Computed values

Calculations on wurtzite-type Al₀.₇₅Sc₀.₂₅N with gadolinium substituted on 12.5% of the cation sites (cell and ions relaxed to zero stress, single Al₃₀Sc₁₂Gd₆N₄₈ SQS cell) with r²SCAN+rVV10 (remark: this method missed its lab check) yield a kt² of 18.5 %. With PBEsol on HSE06 geometries, we obtain for a Fe atom occupying an Al lattice site in corundum (Al₂O₃) (charge 0, spin 5/2, about C3 symmetry, nucleus: Al with 6 O at 1.86 to 1.97 Å, 2.71 Å from the atom with the most spin) (remark: the isotropic part lacks core polarization) an a_iso(²⁷Al) of 0.10 MHz and a b(²⁷Al) = (A∥ − A_iso)/2 of 0.87 MHz. With RPBE//rev-vdW-DF2, we obtain for N(CH₃)₃ on the mixed aluminum/cobalt-terminated CoAl (110) surface (remark: the same calculation in rev-vdW-DF2 missed its lab check) an Ead (negative = bound) of -0.07 eV and an E_f [CH₄(g)/NH₃(g)/H₂(g) reference] of 3.09 eV. Calculations on the reaction Si-CH3 + H2 → Si-H + CH4 of one molecule with one Si-CH3 bond in amorphous organosilicate dielectric (SiCOH) averaging 0.67 methyl groups per silicon atom (simulated as Si₂₇C₁₈O₄₅H₅₄) (site selected for a low-lying product state, Si–C distance 1.84 Å, first shell of 3 O and 1 C for the attacked Si, 3 H and 1 Si for the leaving C, Si–C–neighbor angles 107°, 112°, 113°) with r²SCAN+rVV10 (remark: this method missed its lab check on reaction energies; the glass is a bond-switching model) yield a Gibbs free energy of reaction at 25 °C with the byproduct released to the gas phase and each gas at 1 bar of -0.11 eV, a Gibbs free energy of reaction at 400 °C with the byproduct released to the gas phase and each gas at 1 bar of -0.20 eV and a Gibbs free energy of reaction at 900 °C with the byproduct released to the gas phase and each gas at 1 bar of -0.25 eV. With HSE06 on r²SCAN geometries, we obtain for an ordered alloy with Zn on 1 of 16 Si sites in Si (space group Fd-3m) (neutral Si15Zn cell of symmetry F-43m, in shear on (111) along [11-2], other stresses relaxed) (remark: not checked against measurements; earlier instabilities weren't tested) an ideal shear strength (estimated at the r2SCAN peak strain) of 8.16 GPa. With harmonic transition-state theory on RPBE//rev-vdW-DF2, we obtain for SiCl₂N(CH₃)₂(ads) → SiClN(CH₃)₂(ads) + Cl(ads) on Ni-terminated δ-Ni₂Si(100) (axes b < a < c) a base-10 logarithm of the forward reaction rate constant in s⁻¹ at 200 °C of 9.0, a base-10 logarithm of the forward reaction rate constant in s⁻¹ at 300 °C of 9.6, a base-10 logarithm of the forward reaction rate constant in s⁻¹ at 400 °C of 10.1 and a log10 of the backward rate constant in site⁻¹ s⁻¹ at 300 °C and unit coverages of 8.9. Calculations on a H interstitial defect in 2H-AlN (spin-polarized, total moment 1 μB at charge state 0 and 0 μB at charge state -1) with HSE06 hybrid DFT (remark: one charge is never the lowest (negative U); such values missed their lab check) yield a Franck–Condon energy EFC in final charge state 0, from the ground-state geometry of initial charge state -1 of 1.19 eV, a Huang–Rhys S of the final charge state 0 after a vertical transition at the geometry of charge state -1 of 18, an effective vibrational energy ħΩ of the charge 0 state along the 0/-1 configuration coordinate of 61 meV, a Franck–Condon energy EFC in final charge state -1, from the ground-state geometry of initial charge state 0 of 1.42 eV, a Huang–Rhys S of the final charge state -1 after a vertical transition at the geometry of charge state 0 of 19 and an effective vibrational energy ħΩ of the charge -1 state along the 0/-1 configuration coordinate of 70 meV. Calculations on the etch step (*O)SiF3 + HCl(g) → *OH + SiClF3(g) (HCl breaking the last Si-O back bond; once the site has reacted with 2 HF) on α-cristobalite SiO₂(101) with 4.9 single Si-OH groups per nm² (1.63 nm² slab cell) with ωB97M-V//r²SCAN+rVV10 (remark: r2SCAN+rVV10 missed its lab check on barriers) yield an E(TS) − E(adsorbed state) of 1.42 eV, an apparent activation barrier relative to the separated reactants of 0.99 eV and a reverse activation energy from the adsorbed products of 0.84 eV. With r2SCAN meta-GGA, we obtain for Ag_Zr in a-Cu₅₀Zr₅₀ (site average) (remark: not checked against measurements; a learned potential made the glass; only 1 site gave a value) a ΔE_sub, reference: bulk Ag, bulk Zr of 0.42 eV. Calculations on a Mg interstitial defect in anatase TiO₂ with DD-RSH-CAM (remark: a lower state may be missing; this method missed its lab check on levels) yield a ZPL for capture of a valence-band hole (initial charge state +1) of 4.22 eV, a reorganisation energy λ for hole capture by a centre of charge +1 of 0.93 eV, a mean phonon energy Eph for capture of a hole by the +1 charge state of 92 meV, a Huang–Rhys factor S (lower bound, hole capture, q = +1) of 10.1, a classical barrier for nonradiative hole capture in charge state +1 of 2.91 eV and a peak emission energy Eem for hole capture at charge +1 (if radiative) of 3.29 eV. Calculations on cyclic CH₂CHCHCHCHCH adsorbed on the Mo(110) surface with rev-vdW-DF2 yield a d_min(C–Mo), adsorbate C to surface Mo of 2.18 Å, a d_min(H–Mo), adsorbate H to surface Mo of 2.01 Å, a r_max(C–C), adsorbate-internal bonds of 1.52 Å and a d(C–H) in the adsorbate of 1.17 Å. With CCSD(T)//ωB97X-D3(BJ), we obtain for the BBr₂ + SiH₃Br abstraction channel of the gas-phase BBr₃ + SiH₃ reaction a reaction enthalpy ΔHr (298 K) of 29.0 kJ/mol. With ωB97M-V//ωB97X-D3(BJ), we obtain for gaseous ReF4 (name: rhenium tetrafluoride) a multiplicity of the electronic ground state of 4. Calculations on polar o-Hf₀.₅Zr₀.₅O₂ with 6.25% of the cations replaced by Gd and 1.56% of the O sites left vacant as compensation ((111) film, biaxial strain ε = +2%, one Hf₁₅Zr₁₅Gd₂O₆₃ quasirandom cell, lowest-lying unconstrained +P to −P path found, 32 f.u.) with r2SCAN meta-GGA (remark: not checked against measurements) yield a barrier height for polarization switching of 16.8 meV per formula unit. With r2SCAN meta-GGA, we obtain for non-defect O atom near the interface of a-In₃GaZn₂O₈ with an a-HfO₂ overlayer (4.0 Å into the amorphous In3GaZn2O8 from interface 1, total charge +1, reaction: O-H → H on another O, sought towards the channel's middle) (remark: one path at one site in one model; the products have a lower arrangement; not checked against measurements) an Ea,rev of 0.44 eV and a reaction energy, ΔE of -0.22 eV. With r²SCAN with spin–orbit coupling, we obtain for CrB-type NbB (space group Cmcm) (remark: not checked against measurements) a total Fermi surface area, summed over both spins of 21.0 Å⁻², an average carrier speed at the Fermi level of 6.92 ×10⁵ m/s and a density of states at the Fermi level of 0.228 states/(eV atom). Calculations on CH₃CCH* → CH₃CC* + H* on Rh(111) with rev-vdW-DF2 (remark: this method missed its lab check) yield a transition-state energy relative to the adsorbed reactant of 0.98 eV and an energy of the activated complex relative to the reactant in the gas phase of -1.85 eV. Calculations on Ge on Ga's site with added H near the interface of amorphous HfO2 on amorphous InGa3Zn2O8 (3.3 Å into the amorphous InGa3Zn2O8 from interface 1) with HSE06 hybrid DFT (remark: one site in one model; shallow levels aren't counted; includes a wider rearrangement of the stack) yield a charge state stable throughout the band gap of amorphous InGa₃Zn₂O₈ of 2 e. Calculations on a Zn atom (bonded to 4 O; 3.34 Å from the defect) at an O vacancy holding one H (charge +1; as H on metal; the missing O was bonded to 3 In and 1 Zn; nearest metals Zn at 1.8 Å, In at 2.2 Å, In at 2.3 Å, In at 2.5 Å and Zn at 3.0 Å) in amorphous-phase InGaZnO₄ with r2SCAN meta-GGA (remark: not checked against measurements; a learned potential made the glass; without the cell's charged background, about 0.2 eV higher per unit of positive charge; with the core hole its sign may differ) yield an initial-state Zn 1s core-level binding energy shift relative to the Zn average in the defect-free film of 0.52 eV and an initial-state chemical shift of the Zn 1s XPS binding energy from the same atom's defect-free value of 0.03 eV. Calculations on wurtzite AlN with Ca on 16.7% of the cation sites and Ta on 8.33% of the cation sites (stress-free, one quasi-random Al36Ca8Ta4N48 cell) with HSE06 hybrid DFT yield an ε11^S (static, ⊥ c) of 9.28 and a κ33 (static, fixed strain) of 11.07. Calculations on vacancy-mediated Mo diffusion in RuAl (space group Pm-3m) (replacing aluminum, with an aluminum-site vacancy as its partner) with optB86b-vdW on r²SCAN geometries (remark: not checked against measurements; the vacancy wasn't relaxed in its final electronic state) yield a solute–vacancy binding energy (positive = attractive) of -0.02 eV. Calculations on In replacing Si at a stacking fault with (001) fault plane in TiSi₂ (space group Fddd) (1/4[110] shift, indexed in the cell with c > a > b) with r2SCAN meta-GGA yield a Bader charge of In at the site nearest the fault plane of -0.09 e, a nearest-neighbour distance of In at the site closest to the fault plane of 2.671 Å, a Bader charge on In in the bulk-like region far from the fault of -0.10 e, an In nearest-neighbour distance far from the fault plane of 2.656 Å and a V_rel (far from the fault) of 10.9 Å³. Calculations on the aqueous conversion of [Al(C6H8N3O2)(H2O)3]²⁺ (octahedral, singlet, ligand bound by 1 amine N, 1 carboxyl O and 1 ring N, protonated at ring N) to [Al(C6H10N3O2)(OH)2(H2O)2]²⁺ (trigonal bipyramidal, singlet, ligand bound by 1 carboxyl O, protonated at amine N and ring N ×2) (balanced by liquid water; ligand, in any protonation state: L-histidinate) with r²SCAN-D4/SMD//B3LYP-D4 with no outer waters (remark: not checked against measurements) yield a ΔG° at 25 °C of -5.8 kJ/mol. With r2SCAN meta-GGA, we obtain for the coincidence interface of Rh(111) with N-terminated TiN(111) (lattices matched 16:13 by surface cells, in-plane rotation 13.9°, TiN lattice strained to fit by -0.4% and -0.4%) (remark: not checked against measurements; an idealized interface) a work of cleaving inside the Rh, leaving its interfacial layer attached of 4.41 J/m2.